Within r2SCAN+rVV10, the ordered BaSe₀.₈S₀.₂(001) surface (Immm, orthorhombic) (half a layer of BaSe termination above BaS, from the bulk band edges) is found to have a VBM depth below vacuum of 4.69 eV. calcium-ferrite-type CaGa2O4 (Pnma) was studied in r2SCAN, where its NN Ga–O separation equals 1.95 Å and its NN Ca–O separation equals 2.34 Å.